DFT results

| formula | case | functional | remark | result |
|---|---|---|---|---|
| O-vacancy defect near the interface of an amorphous HfO2 film on amorphous InGa3Zn2O8 | distance to interface 1 = 1.4 Å, in a-InGa3Zn2O8, nearest neighbors 2 × Ga, 1 × Hf | HISS | one site in one model; one charge is only metastable; includes a wider rearrangement of the stack; not converged with the cell's size; a lower structure may be missing; the same calculation in HSE06 missed its lab check | thermodynamic transition level ε(+2/+1) relative to the valence band maximum of amorphous InGa3Zn2O8 4.90 eV |
| an O vacancy with added 2 H near the interface of amorphous Al2O3 on amorphous InGa3Zn2O8 | 0.3 Å into the amorphous InGa3Zn2O8 from interface 1 | HISS | one site in one model; a metastable level in HSE06; the same calculation in HSE06 missed its lab check | thermodynamic transition level ε(+1/0) relative to the valence band maximum of amorphous InGa3Zn2O8 1.89 eV |